Crystal & Space group & System & Theory & Result \\
\hline
rhombohedral double perovskite Ba$_{2}$BiSbO$_{6}$ & - & using the Sr$_{2}$BiSbO$_{6}$ cell parameters & HSE06 & mean nearest-neighbour (NN) spacing 2.142 Å; average nearest-neighbor distance at the 6-coordinate Ba site 2.795 Å \\
magnesium zirconium nitride (MgZr$_{3}$N) & Pmmm & -3.6% uniaxial deformation along [100], cell otherwise fixed & r2SCAN & mean nearest-neighbour (NN) spacing 2.418 Å; shortest N–neighbor distance in the first coordination shell 2.213 Å; distance from N to its farthest first-shell neighbor 2.226 Å \\
sodium magnesium phosphide (NaMgP) & R$\bar{3}$m & using the NaMgAs cell parameters & r2SCAN & mean nearest-neighbour (NN) spacing 2.714 Å; average nearest-neighbor distance at the 8-coordinate P site 2.832 Å \\
Ti2Pd3Ag & P4mm & on the lattice of Hf2Pd3Ag & r2SCAN & mean nearest-neighbour (NN) spacing 2.750 Å; average nearest-neighbor distance at the 10-coordinate Ti site 2.838 Å \\
La$_{2}$Si$_{2}$Te & R$\bar{3}$m & using the La$_{2}$Ge$_{2}$Te cell parameters & PBEsol & mean nearest-neighbour (NN) spacing 2.936 Å; average nearest-neighbor distance at the 3-coordinate Si site 2.534 Å \\
potassium aluminum telluride (KAlTe$_{2}$) & C2 & using the KAlSe$_{2}$ cell parameters & PBEsol & mean nearest-neighbour (NN) spacing 2.721 Å; average nearest-neighbor distance at the 2-coordinate Te site 2.568 Å \\
intermetallic Hf$_{8}$Rh$_{2}$AgAu & I4/mmm & -3% biaxial (110) strain at constant perpendicular cell length & r2SCAN & mean nearest-neighbour (NN) spacing 2.841 Å; shortest Ag–neighbor distance in the first coordination shell 2.911 Å; distance from Ag to its farthest first-shell neighbor 3.234 Å \\
silver barium thallium iodide (AgBa$_{2}$TlI$_{6}$) & R3 & using the KBa$_{2}$TlI$_{6}$ cell parameters & r2SCAN & mean nearest-neighbour (NN) spacing 3.265 Å; average nearest-neighbor distance at the 6-coordinate Ag site 3.354 Å \\